compound; space group; system; method; remark; result
Co3 Ni1 Si6 V2; R3m, no. 160; point defect Va_Si⁰ (site 3 of 6), 36 atoms per supercell; BEEF-vdW; -; density of states within about 0.4 eV of the Fermi energy 0.504 states/eV per atom
Ge2 Hf1 Nb1 Sc2; P-4m2, no. 115; -; optB88-vdW; -; density of states within about 0.4 eV of the Fermi energy 0.742 states/eV per atom
Co5 Mo1 Rh1 W1; Amm2, no. 38; -; WC; -; "density of states within about 0.4 eV of the Fermi energy 0.871 states/eV per atom; spin polarization P close to the Fermi level -2.11 %; maximum local spin moment 0.359 μ_B"
Cu3 Ni1; P4/mmm, no. 123; -; r2SCAN+rVV10; -; density of states within about 0.4 eV of the Fermi energy 0.692 states/eV per atom
ZnGeSe; P3m1; -; vdW-DF3-opt2; -; density of states within about 0.4 eV of the Fermi energy 0.353 states/eV per atom
ScPd2Cu; P4/mmm; Ag substituting for Cu, 1 in 8; hybrid DFT (HSE06); -; density of states within about 0.4 eV of the Fermi energy 0.288 states/eV per atom
Ag1 Cu4 Ge3 La2; P-4m2, no. 115; point defect Va_La⁰, 30 atoms per supercell; r2SCAN+SOC; -; density of states within about 0.4 eV of the Fermi energy 0.383 states/eV per atom
Pt1 Zn7; Fm-3m, no. 225; -; DFT (r2SCAN); -; density of states within about 0.4 eV of the Fermi energy 0.237 states/eV per atom
HfCoSi; Pnma; neutral Hf-on-Co antisite, 24-atom cell; r2SCAN+rVV10; -; density of states within about 0.4 eV of the Fermi energy 0.631 states/eV per atom
SrPdAu4; P-6m2; neutral Pd-on-Au antisite (8-fold site), 36-atom cell; hybrid DFT (HSE06); doubtful; density of states within about 0.4 eV of the Fermi energy 0.194 states/eV per atom
Ni2Si; Pnma; Cu substituting for Ni (site 1 of 2), 1 in 16; DFT (r2SCAN); -; density of states within about 0.4 eV of the Fermi energy 0.396 states/eV per atom
In1 Pt4 Sr2 Zn3; P-4m2, no. 115; point defect Va_Sr⁰, 30 atoms per supercell; DFT-PBEsol; -; density of states within about 0.4 eV of the Fermi energy 0.328 states/eV per atom
Bi4 Ca2 Mg1 Zn1; I-4m2, no. 119; point defect Zn_Bi⁰ (4-fold site), 32 atoms per supercell; DFT-PBEsol; doubtful; density of states within about 0.4 eV of the Fermi energy 0.296 states/eV per atom
C3 Mo4 Si1; Pmm2, no. 25; -; MS-PBEl; -; density of states within about 0.4 eV of the Fermi energy 0.356 states/eV per atom
SrSc2FeO6; R-3; Co substituting for Fe, 1 in 4; BEEF-vdW; -; "density of states within about 0.4 eV of the Fermi energy 0.303 states/eV per atom; spin polarization P close to the Fermi level -66.52 %; total spin magnetic moment of the cell 7 μ_B; maximum local spin moment 1.963 μ_B"
Ge3 Sb2 Se1 Te5; Cm, no. 8; point defect Cu_i⁰, 33 atoms per supercell; hybrid DFT (HSE06); -; density of states within about 0.4 eV of the Fermi energy 0.305 states/eV per atom